First-principles data

Crystal; Space group; System; Theory; Remark; net spin magnetic moment per cell [Bohr magnetons]; Largest atomic spin magnetic moment [Bohr magnetons]
Bi2SrS4; Cmcm; As_S (next to 4 Bi), with 4.17% arsenic; vdW-DF2; -; 1; 0.596
Ba4SSe3; R-3m; neutral Se vacancy (site 2 of 2), 32-atom cell; DFT (r2SCAN); doubtful: the moment doesn't fit the electron count, so bands are partly filled on this k-mesh; 0.864; 0.021
LiF2H; P6_3/mmc; V_Li×, cell size N_atoms = 32; DFT (r2SCAN); -; 1; 0.134
geikielite (MgTiO3); R-3; Cr substituting for Ti, 1 in 8; DFT (r2SCAN); -; 2; 1.731